DFT results

compound & system & theory & remark & result \\
\hline
interfacial Cl at coincident Mo(110)/TiN(001) & solute coverage 1 atom per 0.84 nm², 12:10 coincidence cell, 26.2° rotation, TiN strained -1.9% and -4.1% & RPBE & the same calculation in r2SCAN missed its lab check; an idealized interface, with no sites tried inside the TiN; the fracture surfaces are metastable & free-surface minus interface segregation energy per solute atom (Rice-Wang, negative = embrittling), with the solute on the TiN fracture surface -2.93 eV \\
Co solute at the Σ13 (510)/[001] symmetrical tilt grain boundary of fcc Cu & 1 solute atom per 0.98 nm² & DFT-r2SCAN & only its sign was checked against measurements & effect of solute on work of separation, per solute atom, Rice-Wang (positive = cohesion-enhancing, negative = embrittling), ground-state solute site on either fracture surface 0.14 eV; solute-induced change in work of separation, with the solute at its most stable site on either fracture surface 0.02 J/m^2 \\
S at the Σ5 (310)[001] symmetric tilt grain boundary in bcc Mo & one solute atom per 0.78 nm² & DFT-r2SCAN & only its sign was checked against measurements & effect of solute on work of separation, per solute atom, Rice-Wang (positive = cohesion-enhancing, negative = embrittling), ground-state solute site on either fracture surface -2.61 eV; solute-induced change in work of separation, with the solute at its most stable site on either fracture surface -0.53 J/m^2 \\
interfacial In in the Mo(110)/Al2O3(0001) coincidence interface (alpha polymorph of Al2O3, Al-terminated) & solute coverage 1 atom per 0.77 nm², 11:4 coincidence cell, 7.1° rotation, Al2O3 strained 2.4% and -3.9% & DFT-r2SCAN & this method missed its lab check; an idealized interface, with no sites tried inside the Al2O3; the cell's two interfaces act on each other across the thin layer & Rice-Wang change in work of separation per solute atom, solute on the Mo fracture surface (negative if embrittling) -1.59 eV; W_sep(segregated) − W_sep(clean), solute on the Mo free surface -0.33 J/m^2 \\
Mn solute atom at the Σ3 (112) symmetric tilt grain boundary about [1-10] in fcc Ir & 1 solute atom per 0.72 nm² & RPBE & only its sign in r2SCAN was checked against measurements & effect of solute on work of separation, per solute atom, Rice-Wang (positive = cohesion-enhancing, negative = embrittling), ground-state solute site on either fracture surface -0.21 eV \\
C at the coincidence interface of Ru(0001) with Ta-terminated WC-type TaN(0001) & one solute atom per 1.01 nm², matched at 16:13 surface cells, rotated by 13.9°, TaN strained by 2.2% and 2.2% & RPBE & the same calculation in r2SCAN missed its lab check; an idealized interface, with no sites tried inside the TaN; the conductor would break within itself first & Rice-Wang change in work of separation per solute atom, solute on the Ru fracture surface (negative if embrittling) 0.54 eV \\
carbon at the coincidence-lattice interface between the (001) faces of Cu and TiN & solute coverage 1 atom per 0.83 nm², 13:9 coincidence cell, 33.7° rotation, TiN strained 1.5% and 1.5% & DFT-PBEsol & the same calculation in r2SCAN missed its lab check; an idealized interface, with no sites tried inside the TiN & free-surface minus interface segregation energy per solute atom (Rice-Wang, negative = embrittling), with the solute on the TiN fracture surface 0.95 eV \\
Cl substituting for Al at the Σ5 (310)[001] symmetric tilt grain boundary in IrAl with the CsCl structure & 1 solute atom per 0.85 nm² & DFT-PBEsol & not checked against measurements & effect of solute on work of separation, per solute atom, Rice-Wang (positive = cohesion-enhancing, negative = embrittling), ground-state solute site on either fracture surface -2.64 eV \\
B at the Rh/β-Si3N4 coincidence phase boundary, (111) plane of Rh against (0001) plane of β-Si3N4 & solute coverage 1 atom per 1.56 nm², 25:3 coincidence cell, 30° rotation, Si3N4 strained 2% and 2% & DFT-PBEsol & the same calculation in r2SCAN missed its lab check; an idealized interface, with no sites tried inside the Si3N4; includes a transfer of charge that parted faces wouldn't have & free-surface minus interface segregation energy per solute atom (Rice-Wang, negative = embrittling), with the solute on the Si3N4 fracture surface 1.07 eV \\
W on the Si site at the (113) twin boundary in C54 TiSi2 & one solute per 0.72 nm² of boundary, lattice parameters ordered a < b < c & DFT-r2SCAN & not checked against measurements; the fracture surfaces are metastable & effect of solute on work of separation, per solute atom, Rice-Wang (positive = cohesion-enhancing, negative = embrittling), ground-state solute site on either fracture surface 0.05 eV; solute-induced change in work of separation, with the solute at its most stable site on either fracture surface 0.01 J/m^2; surface segregation energy from a substitutional site in bulk TiSi2, solute at its most stable site on either fracture surface (negative if bound) -1.76 eV \\
Al at the Σ7 (0001) twist GB in hcp Ru & 1 solute atom per 1.33 nm² & DFT-r2SCAN & only its sign was checked against measurements & effect of solute on work of separation, per solute atom, Rice-Wang (positive = cohesion-enhancing, negative = embrittling), ground-state solute site on either fracture surface -0.54 eV; solute-induced change in work of separation, with the solute at its most stable site on either fracture surface -0.07 J/m^2 \\
As substituting for Si at the coincidence interface of B20 CoSi(001) with Ti-terminated TiN(111) & one solute atom per 1.15 nm², matched at 6:15 surface cells, rotated by 0°, TiN strained by 1.5% and -2.4% & DFT-PBEsol & the same calculation in r2SCAN missed its lab check; an idealized interface, with no sites tried inside the TiN; the interface was relaxed in a higher electronic state; the conductor would break within itself first & free-surface minus interface segregation energy per solute atom (Rice-Wang, negative = embrittling), with the solute on the TiN fracture surface 0.09 eV \\
Co at the Cu(111)/TaN(0001) coincidence interface with Ta-terminated WC-type TaN & solute coverage 1 atom per 0.66 nm², 4:3 coincidence cell, 30° rotation, TaN strained -0.6% and -0.6% & DFT-r2SCAN & this method missed its lab check; an idealized interface, with no sites tried inside the TaN; the host has moments that may be an artifact; the conductor would break within itself first & Rice-Wang change in work of separation per solute atom, solute on the Cu fracture surface (negative if embrittling) 0.31 eV; W_sep(segregated) − W_sep(clean), solute on the Cu free surface 0.07 J/m^2 \\
interfacial H in the Rh(111)/two-layer graphene coincidence supercell & one solute per 0.81 nm² of interface, 13:16 surface-cell match, rotation angle 13.9°, graphene under -1.6% and -1.6% in-plane strain & r2SCAN+rVV10 & the same calculation in r2SCAN missed its lab check; an idealized interface, with no sites tried inside the graphene; the host has moments that may be an artifact & change in work of separation per solute atom (Rice-Wang model, solute left on the graphene surface, negative for embrittlement) 1.93 eV; change in the work of separation per area (solute on the graphene fracture surface) 0.38 J/m² \\
S substituting for Co at the CoAl(110)/Si-terminated 3C-SiC(111) coincidence interface & solute coverage 1 atom per 0.90 nm², 8:11 coincidence cell, 12.4° rotation, SiC strained 3.1% and -3.3% & DFT-r2SCAN & this method missed its lab check; an idealized interface, with no sites tried inside the SiC; the host has moments that may be an artifact; the interface was relaxed in a higher electronic state & free-surface minus interface segregation energy per solute atom (Rice-Wang, negative = embrittling), with the solute on the CoAl fracture surface -1.37 eV; change in ideal work of separation per unit area on solute segregation, solute remaining on the CoAl surface -0.24 J/m^2 \\
B at the fcc Rh Σ5 (210)[001] symmetric tilt GB & 1 solute atom per 0.81 nm² & DFT-PBEsol & only its sign in r2SCAN was checked against measurements & Δ(2γ_int) per solute atom in the Rice-Wang model, solute in the as-cleaved position (negative = embrittling) 0.46 eV \\
interstitial F at the metastable form of the coincidence interface of tetragonal MoSi2(110) with O-terminated α-quartz SiO2(0001) & one solute atom per 1.59 nm², matched at 9:7 surface cells, rotated by 19°, SiO2 strained by 4.4% and 4% & RPBE & the same calculation in r2SCAN missed its lab check; an idealized interface, with no sites tried inside the SiO2; the partner has distorted; the clean interface may be only metastable; the conductor would break within itself first; the fracture surfaces are metastable; the bare oxygen-rich face may have a lower form & free-surface minus interface segregation energy per solute atom (Rice-Wang, negative = embrittling), with the solute on the MoSi2 fracture surface -0.12 eV \\
C11b MoSi2 (114)[1-10] symmetric tilt grain boundary containing interstitial H & 1 solute atom per 0.81 nm² & RPBE & not checked against measurements; the fracture surfaces are metastable & effect of solute on work of separation, per solute atom, Rice-Wang (positive = cohesion-enhancing, negative = embrittling), ground-state solute site on either fracture surface -0.67 eV \\
Si at the coincidence interface of Cu(111) with Si-terminated 3C-SiC(111) & solute coverage 1 atom per 0.72 nm², 13:9 coincidence cell, 13.9° rotation, SiC strained -1.4% and -1.4% & RPBE & the same calculation in r2SCAN missed its lab check; an idealized interface, with no sites tried inside the SiC; the conductor would break within itself first & Rice-Wang change in work of separation per solute atom, solute on the Cu fracture surface (negative if embrittling) 0.04 eV \\
Au at the Cu/β-Si3N4 coincidence phase boundary, (111) plane of Cu against (0001) plane of β-Si3N4 & solute coverage 1 atom per 0.50 nm², 9:1 coincidence cell, 0° rotation, Si3N4 strained -0.3% and -0.3% & DFT-PBEsol & the same calculation in r2SCAN missed its lab check; an idealized interface, with no sites tried inside the Si3N4; the conductor would break within itself first; the fracture surfaces are metastable & Rice-Wang change in work of separation per solute atom, solute on the Cu fracture surface (negative if embrittling) -0.51 eV \\
Ta at the Mo/β-Si3N4 coincidence phase boundary, (110) plane of Mo against (0001) plane of β-Si3N4 & solute coverage 1 atom per 1.05 nm², 15:2 coincidence cell, 19.5° rotation, Si3N4 strained 3.6% and 1.5% & RPBE & the same calculation in r2SCAN missed its lab check; an idealized interface, with no sites tried inside the Si3N4; includes a transfer of charge that parted faces wouldn't have & free-surface minus interface segregation energy per solute atom (Rice-Wang, negative = embrittling), with the solute on the Si3N4 fracture surface 0.80 eV \\
C at the Σ7 (321)[-111] symmetric tilt grain boundary in bcc W & 1 solute atom per 0.94 nm² & RPBE & only its sign in r2SCAN was checked against measurements & effect of solute on work of separation, per solute atom, Rice-Wang (positive = cohesion-enhancing, negative = embrittling), ground-state solute site on either fracture surface 0.04 eV \\
Te at the fcc Ag Σ5 (310)[001] symmetric tilt GB & 1 solute atom per 1.07 nm² & DFT-PBEsol & only its sign in r2SCAN was checked against measurements & effect of solute on work of separation, per solute atom, Rice-Wang (positive = cohesion-enhancing, negative = embrittling), ground-state solute site on either fracture surface -1.05 eV \\
interstitial H at the coincidence interface of B20 CoSi(001) with Ta-terminated WC-type TaN(0001) & solute coverage 1 atom per 1.54 nm², 8:21 coincidence cell, 0° rotation, TaN strained -0.5% and -1.5% & DFT-r2SCAN & this method missed its lab check; an idealized interface, with no sites tried inside the TaN; the host has moments that may be an artifact; the interface was relaxed in a higher electronic state; the conductor would break within itself first & free-surface minus interface segregation energy per solute atom (Rice-Wang, negative = embrittling), with the solute on the TaN fracture surface -1.45 eV; change in ideal work of separation per unit area on solute segregation, solute remaining on the TaN surface -0.15 J/m^2 \\
Cl→Al substitution (Cl in place of Al) at the Σ3 (112)[1-10] symmetric tilt GB in CsCl-structure NiAl & 1 solute atom per 0.80 nm² & DFT-r2SCAN & not checked against measurements & effect of solute on work of separation, per solute atom, Rice-Wang (positive = cohesion-enhancing, negative = embrittling), ground-state solute site on either fracture surface -4.69 eV; solute-induced change in work of separation, with the solute at its most stable site on either fracture surface -0.94 J/m^2; surface segregation energy from a substitutional site in bulk NiAl, solute at its most stable site on either fracture surface (negative if bound) -5.44 eV \\
B at the Rh/TiN coincidence phase boundary with (111) planes facing each other and Ti-terminated TiN & solute coverage 1 atom per 1.00 nm², 16:13 coincidence cell, 13.9° rotation, TiN strained -0.4% and -0.4% & DFT-r2SCAN & this method missed its lab check; an idealized interface, with no sites tried inside the TiN; the conductor would break within itself first & free-surface minus interface segregation energy per solute atom (Rice-Wang, negative = embrittling), with the solute on the TiN fracture surface 1.22 eV; change in ideal work of separation per unit area on solute segregation, solute remaining on the TiN surface 0.20 J/m^2 \\
B at the Mo(110)/TaN(0001) coincidence interface with N-terminated WC-type TaN & solute coverage 1 atom per 1.05 nm², 15:14 coincidence cell, 0.4° rotation, TaN strained 1.4% and -0.7% & RPBE & the same calculation in r2SCAN missed its lab check; an idealized interface, with no sites tried inside the TaN; the fracture surfaces are metastable & free-surface minus interface segregation energy per solute atom (Rice-Wang, negative = embrittling), with the solute on the TaN fracture surface -1.10 eV \\
θ-CuAl2 (112)[1-10] symmetric tilt grain boundary containing interstitial B & 1 solute atom per 0.83 nm² & DFT-r2SCAN & not checked against measurements; the fracture surfaces are metastable & effect of solute on work of separation, per solute atom, Rice-Wang (positive = cohesion-enhancing, negative = embrittling), ground-state solute site on either fracture surface -0.45 eV; solute-induced change in work of separation, with the solute at its most stable site on either fracture surface -0.09 J/m^2; ΔE_seg,surf vs interstitial site in bulk CuAl2, most stable site on either fracture surface, negative if bound -0.45 eV \\
Si at the fcc Al Σ5 (310)[001] symmetric tilt GB & 1 solute atom per 1.01 nm² & DFT-r2SCAN & only its sign was checked against measurements & Δ(2γ_int) per solute atom in the Rice-Wang model, solute in the as-cleaved position (negative = embrittling) -0.24 eV; work of separation with solute minus that without, per area (solute not moved to another surface site after cleavage) -0.04 J/m^2 \\
Mg-segregated Cu(111)/Ru(0001) coincidence interface & one impurity atom per 0.72 nm², near-coincidence match of 13:12 surface cells, in-plane rotation 16.1°, misfit accommodated by straining the ruthenium -2.7% and -2.7% & RPBE & the same calculation in r2SCAN missed its lab check; an idealized interface, with no sites tried inside the Ru; the conductor would break within itself first & Rice-Wang change in work of separation per solute atom, solute on the Ru fracture surface (negative if embrittling) -0.12 eV \\
interstitial F at the Σ9 (221)[1-10] symmetric tilt grain boundary in CsCl-type RuAl & 1 solute atom per 0.80 nm² & DFT-r2SCAN & not checked against measurements & Δ(2γ_int) per solute atom in the Rice-Wang model, solute in the as-cleaved position (negative = embrittling) -2.11 eV; work of separation with solute minus that without, per area (solute not moved to another surface site after cleavage) -0.42 J/m^2; EFS^seg (interstitial site in bulk RuAl, solute unmoved by the cleavage, negative = binding) -4.79 eV \\
N at the coincidence interface of Ir(111) with N-terminated wurtzite AlN(000-1) & solute coverage 1 atom per 0.77 nm², 4:3 coincidence cell, 30° rotation, AlN strained 1% and 1% & DFT-r2SCAN & this method missed its lab check; an idealized interface, with no sites tried inside the AlN & Rice-Wang change in work of separation per solute atom, solute on the Ir fracture surface (negative if embrittling) -2.73 eV; W_sep(segregated) − W_sep(clean), solute on the Ir free surface -0.57 J/m^2 \\